Calculated properties

| formula | space group | case | theory | result |
|---|---|---|---|---|
| YAlO3 | R-3c | +2.25% biaxial strain in the (0001) plane | GGA-PBEsol | perpendicular strain ε_⊥ along the (0001) normal -1.088 % |
| Ti2SnBa3O9 | Amm2 | - | PBE+U | conduction-band effective mass 0.89 m_e |